Calculated properties

## Sc3YAs3S (Amm2)
r2SCAN+rVV10 results
remark: doubtful: it includes the strain energy of another functional's geometry
energy of mixing from Sc4As3S and Y4As3S in the Cmmm structure: 12.13 meV/atom